Calculated properties

| Formula | Theory | Remark | Binding energy of the free neutral atom to the sheet (positive if bound) [eV] |
|---|---|---|---|
| isolated Hf adatom on an unsupported 1T-HfS$_2$ monolayer | HSE06 | depends on the cell's size; not checked against measurements | 4.40 |